{"formula": "Y2ZnS4", "sg": "Fd-3m", "xc": "r²SCAN", "shear modulus [GPa]": 32.1, "Young's modulus [GPa]": 83.9, "Poisson ratio": 0.31, "density [g/cm³]": 3.73, "hydrostatic bulk modulus [GPa]": 71.8, "universal anisotropy index": 0.12}
{"formula": "SbO2 (antimony(III,V) oxide)", "sg": "Pna21, no. 33", "xc": "r²SCAN", "shear modulus [GPa]": 72.6, "Young's modulus [GPa]": 178, "Poisson ratio": 0.22, "density [g/cm³]": 6.53, "hydrostatic bulk modulus [GPa]": 106, "universal anisotropy index": 0.35, "measured": "density 6.5 g/cm³ (cervantite, typical value for natural mineral), bulk modulus 143 GPa (α)"}
{"formula": "Cu3PSe3S", "sg": "Cm, no. 8", "xc": "r²SCAN", "shear modulus [GPa]": 31.6, "Young's modulus [GPa]": 83.3, "Poisson ratio": 0.32, "density [g/cm³]": 5.21, "hydrostatic bulk modulus [GPa]": 75.9, "universal anisotropy index": 0.83}
{"formula": "CaPd4AlSn2", "sg": "R-3m", "xc": "r²SCAN", "shear modulus [GPa]": 28.8, "Young's modulus [GPa]": 76.7, "Poisson ratio": 0.33, "density [g/cm³]": 8.10, "hydrostatic bulk modulus [GPa]": 58.3, "universal anisotropy index": 1.4}